DFT results

formula; space group; system; theory; remark; heat of formation [eV/atom]; experiment
CdZrCSe; P3m1, no. 156; -; LDA; doubtful: it includes the strain energy of another functional's geometry; 0.14; -
LaBiPb2 intermetallic; P4/mmm, no. 123; -; r2SCAN+SOC; doubtful: it includes the strain energy of another functional's geometry; -0.60; -
GeSn3Si2N8; Pm, no. 6; -; PBEsol; doubtful; -0.23; -
thallium titanium fluoride (Tl2TiF6); P-3m1, no. 164; -; SCAN; doubtful: it includes the strain energy of another functional's geometry; -2.98; -
alpha-cristobalite GeO2; P41212; -; revPBE; doubtful: it includes the strain energy of another functional's geometry; -1.45; GeO2 (phase not stated): formation enthalpy = -131.7 kcal/mol (298 K)
BaSrTi2O6; Amm2; -; r²SCAN; -; -3.45; -
Nb3S3Te2Se; -; isolated sheet; LDA; -; -0.86; -
1T-chromium ditelluride; P-3m1, no. 164; isolated sheet, layer number N = 1; LDA; doubtful: it includes the strain energy of another functional's geometry; 0.04; -
lead iron tantalate; Fm-3m, no. 225; -; PBEsol; not the ground state; -1.81; -
HfSnSi2O8; I-4m2; -; MS2; doubtful: it includes the strain energy of another functional's geometry; -2.63; -
Pt2Mo-type VNi2; Immm, no. 71; -; LDA; -; -0.28; -
Y4Sc2InGaN8; Cm, no. 8; -; PBEsol; -; -1.38; -
ordered In0.8Ga0.2As; Imm2, no. 44; -; r²SCAN; -; -0.40; -
thorium iron rhenium boride (Th2FeReB8); Amm2, no. 38; -; PBEsol; -; -0.57; -
palladium zirconium silicide (Pd4ZrSi); P-6, no. 174; -; r2SCAN+rVV10; doubtful: it includes the strain energy of another functional's geometry; -0.64; -
lanthanum ruthenium phosphide (LaRu2P2); I4/mmm, no. 139; -; MACE-MPA-0 (machine-learned potential); -; -1.06; -
B6P; R-3m; -; PBEsol; -; -0.29; "formation enthalpy = -129.7 kJ/mol (298 K, from white phosphorus; uncertainty up to 25 kcal/mol; assumed Debye temperature used, vapour equilibrium)"
barium palladium bismuth arsenide (Ba2Pd4BiAs3); I4mm, no. 107; -; SevenNet-0 (machine-learned potential); -; -0.71; -
gallium aluminum bismuth arsenide (GaAlBiAs); I2_12_12_1, no. 24; -; PBEsol; -; -0.13; -
ordered Zr0.25Ti0.75O2; Cmmm, no. 65; -; PBE; -; -3.09; -
B20 cobalt monosilicide; -; -; PBEsol; -; -0.70; formation enthalpy = -100.42 kJ/mol
zinc indium gallium telluride (ZnInGaTe4); I-4, no. 82; -; PBEsol; -; -0.32; -
In3PAs2; P3m1; -; PET-OMat-S+D3(BJ) (machine-learned potential); -; -0.17; -
Ti2TaNbO8; Immm; -; PBE; doubtful: it includes the strain energy of another functional's geometry; -2.80; -